DFT results

| formula | case | method | remark | hole Drude effective mass [m0] | unscreened plasma frequency [eV] |
|---|---|---|---|---|---|
| P-doped 2H-WSe2 (P63/mmc) with 1% of Se sites substituted (3.2×10²⁰ cm⁻³) | bulk layered crystal, periodic array of neutral dopants, at the undoped r2SCAN+rVV10 lattice, no spin-orbit coupling | r2SCAN on r2SCAN+rVV10 geometries | the same calculation in HSE06 missed its lab check; the mass is rough, as the band is strongly mixed; the sampled k-points may miss some valleys | 0.960 | 0.681 |
| AlSb (F-43m) with Ge on 6.25% of the Sb sites (1.1×10²¹ cm⁻³) | periodic array of neutral dopants, at the undoped r2SCAN+rVV10 lattice, no spin-orbit coupling | r2SCAN | the same calculation in HSE06 missed its lab check | 0.441 | 1.83 |
| AlSb (F-43m) with Be on 3.12% of the Al sites (5.4×10²⁰ cm⁻³) | periodic array of neutral dopants, at the undoped r2SCAN+rVV10 lattice, no spin-orbit coupling | r2SCAN | the same calculation in HSE06 missed its lab check | 0.418 | 1.33 |
| V-doped 2H-WSe2 (P63/mmc) with 4.17% of W sites substituted (6.7×10²⁰ cm⁻³) | bulk layered crystal, periodic array of neutral dopants, at the undoped r2SCAN+rVV10 lattice, no spin-orbit coupling | r2SCAN on r2SCAN+rVV10 geometries | the same calculation in HSE06 missed its lab check; the sampled k-points may miss some valleys | 0.928 | 0.999 |